Calculations on a tin-for-indium substitution in Mg3Pd4In2 [P-3m1] (1 in 8) with PBEsol yield a density of states within about 0.4 eV of the Fermi level of 0.369 states/eV per atom.
Calculations on Mo2CoNi [I4/mmm] with HSE06 yield a density of states within about 0.4 eV of the Fermi level of 0.527 states/eV per atom, a spin polarisation near the Fermi level of 20.19 % and a largest spin moment on one atom of 1.755 μB.
With r2SCAN, we obtain for an iridium-for-titanium substitution in 1T-titanium diselenide [P-3m1] (1 in 9) (remark: doubtful: the average over energy may be far from the value at the Fermi level itself, and can even change the other way) a density of states within about 0.4 eV of the Fermi level of 0.228 states/eV per atom.
With r2SCAN+rVV10, we obtain for monoclinic V6C5 [C2/m] a density of states within about 0.4 eV of the Fermi level of 0.458 states/eV per atom.
With SOGGA, we obtain for a neutral Zn vacancy in SrZn2InGa [I4mm] (25-atom cell) a density of states within about 0.4 eV of the Fermi level of 0.416 states/eV per atom.
Calculations on TaMo2C2 [P4/mbm] with PBEsol yield a density of states within about 0.4 eV of the Fermi level of 0.557 states/eV per atom, a shear modulus (Hill average) of 50.55 GPa, a Young's modulus (Hill average) of 144.2 GPa, an elastic constant C11 of 405.2 GPa, an elastic constant C12 of 385.6 GPa and an elastic constant C13 of 214.8 GPa.
With PBEsol, we obtain for a manganese-for-titanium substitution in L12 TiCo3 [Pm-3m] (1 in 8) a density of states within about 0.4 eV of the Fermi level of 1.310 states/eV per atom, a net spin moment of the cell of 0.000 μB and a largest spin moment on one atom of 0.000 μB.
Calculations on a neutral missing tellurium atom (site 5 of 5) in ordered Hf0.2Ti0.8Te2 [P-3m1] (45-atom cell) with HSE06+D3(BJ) yield a density of states within about 0.4 eV of the Fermi level of 0.389 states/eV per atom.
Calculations on a platinum-for-copper substitution (site 1 of 2) in NiCu6Zn [P4/mmm] (1 in 24) with r2SCAN yield a density of states within about 0.4 eV of the Fermi level of 0.371 states/eV per atom.
Calculations on a lutetium-for-titanium substitution (14-fold site) in Ti2Ni [Fd-3m] (1 in 16) with r2SCAN yield a density of states within about 0.4 eV of the Fermi level of 1.269 states/eV per atom.
With HSEsol, we obtain for a neutral Al vacancy (next to 3 As and 3 P) in GaAl6P3As4 [P-1] (28-atom cell) a density of states within about 0.4 eV of the Fermi level of 0.349 states/eV per atom.
Calculations on CaMnRuGe2 [I-4m2] with HSE06 yield a density of states within about 0.4 eV of the Fermi level of 0.304 states/eV per atom, a spin polarisation near the Fermi level of -6.12 % and a largest spin moment on one atom of 3.994 μB.
With PBEsol, we obtain for Sr2NiTaO6 [I4/m] a density of states within about 0.4 eV of the Fermi level of 0.182 states/eV per atom, a spin polarisation near the Fermi level of 79.41 % and a largest spin moment on one atom of 0.813 μB.
With HSE06, we obtain for Ta5NbMo6 [Immm] a density of states within about 0.4 eV of the Fermi level of 0.639 states/eV per atom.
Calculations on Sn3Se4 [R-3m] with rVV10 yield a density of states within about 0.4 eV of the Fermi level of 0.516 states/eV per atom.
Calculations on a neutral missing niobium atom (13-fold site) in Nb5S2 [P-1] (28-atom cell) with PBEsol yield a density of states within about 0.4 eV of the Fermi level of 0.703 states/eV per atom.
Calculations on a neutral arsenic-on-selenium antisite defect (site 1 of 2) in Y6GaAs2Se3 [C2/m] (36-atom cell) with HSE03 yield a density of states within about 0.4 eV of the Fermi level of 0.237 states/eV per atom.
Calculations on a calcium-for-magnesium substitution (site 2 of 3) in Mg6LaCu2 [P4/mmm] (1 in 24) with HSE06 yield a density of states within about 0.4 eV of the Fermi level of 0.463 states/eV per atom.
Calculations on neutral nitrogen at an interstitial site in CrAu3 [I4/mmm] (32-atom cell) with PBEsol yield a density of states within about 0.4 eV of the Fermi level of 0.395 states/eV per atom, a spin polarisation near the Fermi level of -2.37 %, a net spin moment of the cell of 2.658 μB and a largest spin moment on one atom of 3.570 μB.
With PBEsol, we obtain for a neutral yttrium self-interstitial in Ca4Y3ScTe8 [R-3m] (32-atom cell) a density of states within about 0.4 eV of the Fermi level of 0.538 states/eV per atom.
Calculations on TiTa2WN4 [P3m1] with r2SCAN yield a density of states within about 0.4 eV of the Fermi level of 0.237 states/eV per atom.
Calculations on a neutral missing palladium atom (site 2 of 4) in YPd9In2 [P4/mmm] (24-atom cell) with HISS yield a density of states within about 0.4 eV of the Fermi level of 0.282 states/eV per atom.
With PBEsol, we obtain for Na substituting for Ti (3-fold site) in Ti3AlC2 [P63/mmc] (1 in 24) a density of states within about 0.4 eV of the Fermi level of 0.378 states/eV per atom.
With optB88-vdW, we obtain for a neutral Hf vacancy (next to 3 C and 3 N) in Hf6C3N2O [P-1] (36-atom cell) a density of states within about 0.4 eV of the Fermi level of 0.211 states/eV per atom.